First-principles data

Q: What does r2SCAN+rVV10 give for Ti4KO3N2 [No. 187]?
A: The volume is 10.6 Å³/atom.

Task: estimate the r2SCAN+rVV10, against HSE06's band edges result for the H interstitial (H_i) in AlNbK4As4 [No. 23].
Answer: defect donor level below the conduction band edge 0.60 eV, energy of the defect's acceptor level (E_VBM = 0) 0.71 eV, trap depth of the deepest defect level, relative to the nearest band edge 0.60 eV and formation energy of H_i⁺ at the VBM 0.94 eV

Q: What does PBEsol, with faces that a learned potential relaxed and DFT didn't give for LiZr3Pd2N [Fd-3m]?
A: The 5 nm particle formation energy from slabs optimized with a machine learning potential rather than DFT is -0.734 eV/atom.

Q: What does r²SCAN give for TaAuN2 [No. 166]?
A: The formation energy per atom is -0.59 eV/atom.

Q: What does r²SCAN give for V2LaSr2O7 [No. 139]?
A: The highest magnetic moment on any atom is 1.10 μB, the saturation magnetisation μ_0M_s is 0.00 T, the absolute spin polarisation at the Fermi level is 0.00 % and the energy change from FM to the most stable non-FM ordering is -19 meV per magnetic atom.

Q: What does r²SCAN give for Al4Ra [No. 139]?
A: The rms Fermi velocity is 7.17 10⁵ m/s, the unscreened plasma frequency along a is 4.11 eV, the plasma frequency ω_p along b is 4.11 eV and the intraband plasma frequency for c-axis polarisation is 2.03 eV.

Q: What does r²SCAN give for the (110) surface of Hf4MoGe3 [I4/mcm]?
A: The specific surface energy is 1.99 J/m2.

Q: What does r2SCAN+rVV10 give for Zn2Cd2PSe2Br [No. 1]?
A: The crystal density is 5.09 g/cm^3, the energy relative to competing phases is 34 meV atom⁻¹ and the cohesion energy is 2.68 eV/atom.